We ran PBEsol on titanium at the Σ5 [001](210) symmetrical tilt grain boundary in fcc copper (1.17 at/nm² of solute) (remark: the same calculation in r2SCAN missed its lab check) and found that its strongest-binding-site segregation energy, relative to the most stable site in bulk Cu (negative if bound) is -0.39 eV.
We ran LAK on r2SCAN geometries on an O atom (bonded to 1 In and 2 Ga at 1.81 to 2.08 Å) in low-density non-crystalline InGaZnO4 (mass density 4.75 g/cm³) (pristine structure from quench run 4) (remark: such values missed their lab check; a learned potential made the glass) and found that its ¹⁷O quadrupole coupling C_Q (eQV_zz/h) is 3.67 MHz.
We ran PBEsol + Boltzmann transport with a constant relaxation time on K2SrIn7 (space group Cmcm) (r2SCAN structure, axes a < b < c) (remark: the same calculation in r2SCAN missed its lab check on Hall coefficients for a constant mean free path) and found that its 295 K ordinary Hall coeff. (low field, B along a, − for electrons, + for holes) is -5.96 ×10⁻¹⁰ m³/C, its ordinary low-field Hall coefficient RH for B ∥ b at 295 K (negative for electrons) is 13.7 ×10⁻¹⁰ m³/C, its ordinary weak-field Hall coefficient at 295 K with the field along the c axis (negative for electron-like carriers) is 10.2 ×10⁻¹⁰ m³/C and its direction-averaged initial slope dρ_H/dB of the ordinary Hall resistivity at 295 K (negative if electron-like) is 5.98 ×10⁻¹⁰ m³/C.
When an H-occupied O vacancy in amorphous In-Ga oxide with In:Ga = 3:1 (q = +1, μ₃-H with r(In–H) = 1.85, 2.27, 2.28 Å and shortest r(O···H) = 2.65 Å) is calculated with r2SCAN (remark: a learned potential made the glass; this method's wavenumbers just missed their lab check), the highest H vibrational frequency in the harmonic approximation is 1395 cm^-1 and the net Bader charge of H is -0.47 e.
When the reaction RuOI(g) + e⁻ → RuO⁺(g) + I(g) + 2e⁻ is calculated with CCSD(T)//ωB97X-D3(BJ) (remark: not checked against measurements; some of this molecule's thresholds have a large triples correction; includes a large, rough spin-orbit shift; a ground state's spin is unsure; spin-contaminated), the minimum energy thermochemically required for the reaction at 0 K is 11.04 eV.
We ran TASK on platinum silver silicide (Pt5AgSi) (space group P4/mmm) (remark: not checked against measurements) and found that its (ρ₀λ)_a, constant mean free path is 8.71 ×10⁻¹⁶ Ω m², its ρλ along the c axis at constant λ is 7.97 ×10⁻¹⁶ Ω m² and its (ρ₀λ)_avg, average over transport directions, constant mean free path is 8.45 ×10⁻¹⁶ Ω m².
We ran rev-vdW-DF2 on Ti(C6H6)/C54-TiSi2(111) (Si-terminated, Si precoverage 17.6 nm⁻²) (1.82 nm² surface supercell) (remark: this method missed its lab check on clean surfaces; the surface itself rearranges; the layer rearranges into a lower form than its reference; an adsorbed state may be short-lived; the layer is metastable; the clean surface's cell may differ in width) and found that its ΔΔE_ads vs. clean surface (positive = weaker binding) is 0.11 eV.
When the reaction NH2N* → NHN* + H* on Ni(111) is calculated with optB88-vdW//rev-vdW-DF2 (remark: the same calculation in rev-vdW-DF2 missed its lab check), the reaction barrier measured from the adsorbed reactant is 1.25 eV.
We ran ωB97M-V//ωB97X-D3(BJ) on the gas-phase dissociative electron attachment e⁻ + RuCpCl(CO)2 → RuCp(CO)2 + Cl⁻ (remark: not checked against measurements) and found that its minimum energy thermochemically required for the reaction at 0 K is -0.21 eV.
When the reaction O-H* + Hf(MeCp)2Me(OMe) → O-Hf(MeCp)2Me* + MeOH (Hf(MeCp)2Me(OMe) = methoxo(methyl)bis(methylcyclopentadienyl)hafnium) at a full inhibitor layer of butylphosphonic acid (bound by BuPO3H2 + OH* → PC4H10O3* + H2O; 3.4 per nm²), less one molecule per cell, on amorphous SiO2 film surface with an areal OH density of 4.1/nm² (supercell area 1.45 nm², p_gas = 10 Pa) is calculated with transition-state theory on rev-vdW-DF2//r2SCAN+rVV10 (remark: not checked against measurements; a spectator ligand has slipped on or left its metal; from a constrained structure, not a true saddle; one patch of a glass that a learned potential made; the separated products may be too high; the slab has a lower form; with estimated vibrations), the log10 of the net rate per site in s⁻¹ at 150 °C, ignoring competing reactions is -15.4, the log10 of the net rate per site in s⁻¹ at 250 °C, ignoring competing reactions is -13.4 and the log10 of the net rate per site in s⁻¹ at 350 °C, ignoring competing reactions is -12.0.
We ran HSE06 on an O vacancy near the interface of SiO2 on Si3N4 (at a depth of 1.5 Å in amorphous SiO2 from interface 1, 2-fold coordinated by Si) (remark: one site in one model; includes a wider rearrangement of the stack; not converged with the cell's size; this method missed its lab check; includes rebonding) and found that its ΔQ between the relaxed geometries of charge states +2 and 0 is 19.7 amu^½ Å.
When the loss of one CH3CH(CH2)CH3 ligand from Al(CH3CH(CH2)CH3)3F* to form Al(CH3CH(CH2)CH3)2F* + CH3CH(CH2)CH3* on the aluminum/rhodium-terminated RhAl(110) facet is calculated with rev-vdW-DF2 (remark: this method puts whole depositions too far uphill), the reaction energy E_rxn, non-interacting separate adsorbates is -0.69 eV.
We ran r2SCAN+rVV10 on the reaction SnH4(g) → SnH3* + H* (dissociative adsorption; SnH3 goes to the Si adatom and H to the Si rest atom) at an adatom and the nearest rest atom (bare Si and bare Si) on bare Si(111)-(2×2) surface with adatoms (surface cell area 1.54 nm²) and found that its ZPE correction to the activation barrier, relative to the adsorbed state is -0.04 eV, its difference in zero-point energy between the transition state and the separated reactants is -0.02 eV and its zero-point vibrational contribution to ΔE_ads in the pre-reaction state is 0.02 eV.
When polar orthorhombic (Pca21) Hf0.5Zr0.5O2 with Lu on 6.25% of the cation sites and compensating vacancies on 1.56% of the O sites ((111) film at -2% biaxial strain, one quasi-random Hf15Zr15Lu2O63 cell) is calculated with r2SCAN (remark: not checked against measurements), the a-axis lattice constant is 5.219 Å, the lattice constant b is 5.029 Å and the c-axis lattice parameter is 5.080 Å.
We ran r2SCAN+rVV10 on a Pca2_1 HfO2 (001) slab in vacuum (6 cation layers) (polar direction [001], 1×2 periodicity, 2 each of OH⁻/H⁺ adsorbed on the positive/negative surface, 2 Hf-site Al and 1 V_O, all per 52 Å² cell, dopants in the film's center) (remark: not checked against measurements; the doped film is only metastable; sensitive to the arrangement of H; the k-mesh can miss a band edge) and found that its IE (positive polar face) is 6.43 eV, its IE of the P⁻ face is 5.77 eV, its P+ surface electron affinity is 2.55 eV, its depth of the conduction band minimum below the vacuum level of the negative polar face is 1.89 eV and its calculated band gap (counting any surface states) is 3.88 eV.
We ran rev-vdW-DF2 on Ti(N(CH3)2)Cp adsorbed on Al-terminated Al3Ti(110) and found that its Bader net charge Q_ads is -0.15 e, its work function change upon adsorption at one adsorbate per 1.4 nm² is -0.60 eV and its largest harmonic frequency of the adsorbed species is 3154 cm^-1.